Task: estimate the r²SCAN+rVV10 result for hexagonal YBr₃ (P6₃/mmc, #194).
Answer: binding energy of chains 84 meV/Å and binding energy of chains without the dispersion term 16 meV/Å

Q: What does rev-vdW-DF2 give for orthorhombic BPS₄ (I222, #23)?
A: The binding energy of chains is 120 meV/Å.

Q: What does r²SCAN+rVV10 give for orthorhombic SnBrF (Pnma, #62)?
A: The binding energy of chains is 294 meV/Å.

Q: What does r²SCAN+D4 give for monoclinic SiAsCl₂ (C2/m, #12)?
A: The binding energy of chains is 134 meV/Å.